A sheet of ZnPbCl6 was studied in rSCAN, where its ionisation energy equals 8.41 eV.